At the rev-vdW-DF2//r²SCAN+rVV10 level, OH on H-covered GaN(0001) where H occupies 3/4 of the top-layer Ga atoms (coverage 0.95 per nm², reacted: OH2 (with H from the surface, on Ga)) (remark: not checked against measurements; the slab has an unscreened polarization field; other products may be lower) shows a reactive adsorption energy relative to the gas-phase molecule (negative = exothermic) of -3.09 eV.

At the RPBE-D3//r²SCAN+rVV10 level, Ti(NMe2)4 adsorbed on fluorinated rutile TiO2(110), with 5.2 terminal F and 5.2 bridging F per nm² (coverage 0.87 per nm², reacted: its Ti on 2 F, rearranged, and in the adsorbate 1 N-N bond formed) (remark: not checked against measurements; electrons probably enter the slab's conduction band, so it's sensitive to the cell and method; depends on the slab's thickness; the surface is metastable, as it has a lower form; other products may be lower) shows a reactive adsorption energy relative to the gas-phase molecule (negative = exothermic) of -2.54 eV.

According to HSE06-D3//r²SCAN+rVV10, MoCl5 on free-standing monolayer MoS2 with 1/16 of the top-layer S atoms removed (coverage 0.72 per nm², reacted: split into MoCl4 (unbound) and Cl (on Mo), 1 Mo-Cl bond opened) (remark: not checked against measurements; other products may be lower) has a reactive adsorption energy relative to the gas-phase molecule (negative = exothermic) of -2.41 eV.

At the ωB97M-V//r²SCAN+rVV10 level, ZrCp(NMe2)3 adsorbed on hydroxylated monoclinic HfO2(001), with 7.6 bridging OH per nm² (coverage 0.95 per nm², reacted: ZrC11H24N3 (with H from the surface, on Hf and O), 3 Zr-C bonds opened) (remark: not checked against measurements; other products may be lower) shows a reactive adsorption energy relative to the gas-phase molecule (negative = exothermic) of -2.14 eV.

At the r²SCAN+rVV10 level, SiH3(NiPr2) on the unpassivated, Ti-terminated (111) surface of TiN (coverage 1.08 per nm², reacted: split into SiC6H14N (on Ti) and 3 × H (on Ti), 2 Si-H and 1 C-H bonds opened) (remark: this method missed its lab check; the slab's magnetism is unchecked; the slab's magnetism is probably much exaggerated; other products may be lower) shows a reactive adsorption energy relative to the gas-phase molecule (negative = exothermic) of -5.92 eV.

According to RPBE, GeH4 adsorbed on W(110)-(2×1)-O with 0.5 ML O in threefold hollows (coverage 0.88 per nm², reacted: split into GeH3 (on W) and H (on W), 1 Ge-H bond opened) (remark: not checked against measurements; other products may be lower) has a reactive adsorption energy relative to the gas-phase molecule (negative = exothermic) of -0.78 eV.

According to HSE06-D3//r²SCAN+rVV10, BCl3 adsorbed on a clean amorphous Al2O3 surface (coverage 0.90 per nm², reacted: split into BCl2 (on Al and O) and Cl (on Al), 1 B-Cl bond opened) (remark: not checked against measurements; one small patch, and a learned potential made the glass; other products may be lower) has a reactive adsorption energy relative to the gas-phase molecule (negative = exothermic) of -3.37 eV.

According to HSE06-D3//r²SCAN+rVV10, O3 adsorbed on low-cristobalite SiO2(101) with a surface OCH3 density of 4.9 nm⁻² (coverage 0.61 per nm², reacted: split into CH2O (with CH2 from the surface, unbound) and O2 (unbound), 1 O-O bond opened) (remark: not checked against measurements; other products may be lower) has a reactive adsorption energy relative to the gas-phase molecule (negative = exothermic) of -3.68 eV.

At the HSE06-D3//r²SCAN+rVV10 level, OH adsorbed on GaAs(110), with one OH on each top Ga and one H on each top As (coverage 0.74 per nm², reacted: OH2 (with H from the surface, unbound)) (remark: not checked against measurements; the surface is metastable, as it has a lower form; other products may be lower) shows a reactive adsorption energy relative to the gas-phase molecule (negative = exothermic) of -2.67 eV.

At the r²SCAN+rVV10 level, the β-Si3N4(10-10) surface bearing 4.5 NH2 and 4.5 NH per nm², with adsorbed O3 (coverage 0.76 per nm², reacted: split into NOH2 (with NH2 from the surface, unbound) and O2 (on Si), 1 O-O bond opened) (remark: not checked against measurements; other products may be lower) shows a reactive adsorption energy relative to the gas-phase molecule (negative = exothermic) of -1.53 eV.